| Crystal | System | Method | Remark | Ge 3d5/2 BE (vs. E_vac of the adsorbate-free surface, one-point calibration to experiment) [eV] | Ge 3d5/2 binding energy shift relative to the substrate peak [eV] |
|---|---|---|---|---|---|
| Ge(100)-p(2×2) (clean, buckled dimers) | surface Ge atom (bonded to 3 Ge, and to Ta of the adsorbate; 0.4 Å below the adsorbate-free surface's top heavy atom) beside intact adsorbed TaCl5, areal coverage of 0.78 per square nanometer | HSE06 ΔSCF on r²SCAN+rVV10 geometries | its lab check passed, but had no case like this; a 3p hole stands in for the 3d one | 33.60 | -0.22 |